Simulation summary

* bcc-Mo asymmetric 52.2° Σ75 (3 -4 0)/(2 -11 10) grain boundary with C impurities, lowest arrangement found, 5.37 solute atoms per nm²: PBEsol + Landauer transport (remark: the same calculation in r2SCAN missed its lab check on pure metals' clean boundaries) solute-induced increase in specific grain boundary resistance 0.206 fΩ m², specific resistance 1.11 fΩ m², average electron reflection coefficient, incident from the (3 -4 0) grain 57.8 %, average electron reflection coefficient, incident from the (2 -11 10) grain 57.2 %, area-normalized Landauer conductance 0.5168 ×10¹⁵ S/m²
* N at the Σ9 (221)[1-10] symmetric tilt grain boundary in fcc Rh, interstitial, 1.15 solute atoms per nm²: LAK + Landauer transport (remark: the same calculation in r2SCAN missed its lab check on pure metals' clean boundaries; may not be converged) solute-induced increase in specific grain boundary resistance 0.032 fΩ m², specific resistance 0.429 fΩ m², average reflection probability R 49.4 %, area-normalized Landauer conductance 1.152 ×10¹⁵ S/m²
* interstitial carbon impurity at the asymmetric Σ75 (3 -4 0)/(2 -11 10) grain boundary with 52.2° misorientation in RuAl (CsCl structure), site ranked 89 of 125 from the most stable by a learned potential, 0.75 solute atoms per nm²: LAK + Landauer transport (remark: the same calculation in r2SCAN missed its lab check on pure metals' clean boundaries) solute-induced increase in specific grain boundary resistance 0.139 fΩ m², specific resistance 1.55 fΩ m², average electron reflection coefficient, incident from the (3 -4 0) grain 67.7 %, average electron reflection coefficient, incident from the (2 -11 10) grain 67.9 %, area-normalized Landauer conductance 0.4368 ×10¹⁵ S/m²
* Si at the Σ3 (111)[1-10] symmetric tilt grain boundary (coherent twin) in fcc Cu, substituting for Cu, 6.02 solute atoms per nm²: LAK + Landauer transport (remark: the same calculation in r2SCAN missed its lab check on pure metals' clean boundaries; the solute hardly binds there; the solute's site lies off the boundary plane; may not be converged) solute-induced increase in specific grain boundary resistance 0.203 fΩ m², specific resistance 0.228 fΩ m², average reflection probability R 20.3 %, area-normalized Landauer conductance 0.8883 ×10¹⁵ S/m²